Computed values

Compound  Space group  Method  Formation energy [eV per atom]
AlMoO(PO4)2  P4/ncc  r2SCAN+U  -2.59
orthorhombic europium orthosilicate  Ama2, orthorhombic  r²SCAN  -3.19
orthorhombic potassium cerium zinc germanide (KCeZn4Ge4)  Cmmm, orthorhombic  GGA-PBE  -0.23
orthorhombic strontium niobium oxide (SrNbO3)  Pnma, orthorhombic  GGA-PBE  -2.83
tetragonal intermetallic Li3Rh2In3  I-42d, tetragonal  r²SCAN  -0.46
trigonal strontium calcium cadmium phosphide (SrCaCdP2)  P3m1, trigonal  r2SCANh  -1.10
orthorhombic intermetallic ThIn  Cmcm, orthorhombic  GGA-PBEsol  -0.26
triclinic Be4Cl3F5  P1, triclinic  r²SCAN  -2.78